V(PO4)F [P-1] | r2SCAN+U and HSE06 | high-frequency dielectric constant: 3.69 | ionic contribution to the dielectric constant: 10.7 | index of refraction: 1.92 | optical birefringence: 0.241 | sub-gap reflectivity R: 0.100 | electronic contribution to the polarizability: 9.40 Å³ per formula unit
Ag2HgGeSe3S [Cm], holes | HSE06 + SOC | S at carrier concentration 1e+18 cm⁻³ and T = 600 K: 620 μV/K | S at carrier concentration 1e+19 cm⁻³ and T = 600 K: 425 μV/K | S at carrier concentration 1e+20 cm⁻³ and T = 600 K: 249 μV/K | S at carrier concentration 1e+21 cm⁻³ and T = 600 K: 122 μV/K